First-principles data

According to PET-OMat-S (machine-learned potential), As substituting for Sb (next to 2 Mo, 3 Sb and 1 V) in VMoSb4 (Cm) (1 in 24) has an energy of substitution of -0.39 eV. According to DFT-PBEsol, a bismuth-for-arsenic substitution (Bi_{As}) in BaPtAs2O8 (C2/m) (sublattice concentration 1/6) (remark: doubtful: two programs disagree under PBEsol) has an energy of substitution of 2.89 eV. According to DFT-PBEsol, P substituting for Se (site 5 of 5) in Mg2Cd4Se5Te (P1) (1 in 20) has an energy of substitution of 2.26 eV. At the DFT-HSE06 level, La substituting for Hf in HfGeO4 (I41/a) (1 in 4) (remark: doubtful: it includes the strain energy of another functional's geometry) shows an energy of substitution of 4.26 eV.